First-principles data

## Ge dangling bond (backed by two Si and one Ge) with added SH near the interface of SiO2 on relaxed Si0.5Ge0.5(001), 0.9 Å into the Si0.5Ge0.5 from interface 1
HISS results
remark: one site in one model; the site was built around H, so may be tight; a lower structure may be missing; not checked against measurements
SH-radical binding energy (bound if >0), q = 0 before and after binding: 2.53 eV
SH removal energy to a free SH radical with E_F at the Si0.5Ge0.5 valence-band maximum: 2.53 eV
binding energy of SH relative to the free radical (positive = bound), Fermi energy at the Si0.5Ge0.5 gap centre: 2.53 eV
E_bind (> 0 for bound) with respect to free SH•, E_F at CBM(Si0.5Ge0.5): 1.95 eV

## Ga dangling bond (backed by three N) with added SH near the interface of HfO2 on GaN(0001), 0.7 Å into the GaN from interface 1, the Ga face, (0001), of GaN against HfO2
r²SCAN results
remark: one site in one model; the site was built around H, so may be tight; a lower structure may be missing; the passivant also bonds to other atoms; its depth differs with its charge; not checked against measurements
SH-radical binding energy (bound if >0), q = 0 before and after binding: 3.50 eV
SH removal energy to a free SH radical with E_F at the GaN valence-band maximum: 1.32 eV
binding energy of SH relative to the free radical (positive = bound), Fermi energy at the GaN gap centre: 2.50 eV
E_bind (> 0 for bound) with respect to free SH•, E_F at CBM(GaN): 3.50 eV

## Ga dangling bond (backed by two As and one O) with added SH near the interface of Al2O3 on cation-terminated In0.5Ga0.5As(001), 0.4 Å into the In0.5Ga0.5As from interface 1, the upper cation-terminated (001) face of In0.5Ga0.5As against Al2O3
r²SCAN results
remark: one site in one model; the site was built around H, so may be tight; a lower structure may be missing; not checked against measurements
SH-radical binding energy (bound if >0), q = 0 before and after binding: 3.14 eV
SH removal energy to a free SH radical with E_F at the In0.5Ga0.5As valence-band maximum: 2.58 eV
binding energy of SH relative to the free radical (positive = bound), Fermi energy at the In0.5Ga0.5As gap centre: 2.68 eV
E_bind (> 0 for bound) with respect to free SH•, E_F at CBM(In0.5Ga0.5As): 2.77 eV

## a Ga dangling bond (backed by three N) with added SH near the interface of Si3N4 on the polar faces of GaN, 0.6 Å into the GaN from interface 1, the Ga face, (0001), of GaN against Si3N4
HISS results
remark: one site in one model; the site was built around H, so may be tight; a lower structure may be missing; the passivant also bonds to other atoms; a nearby site is lower; a lower state of another sort isn't counted; its depth differs with its charge; not checked against measurements
SH removal energy to a free SH radical with E_F at the GaN valence-band maximum: 1.08 eV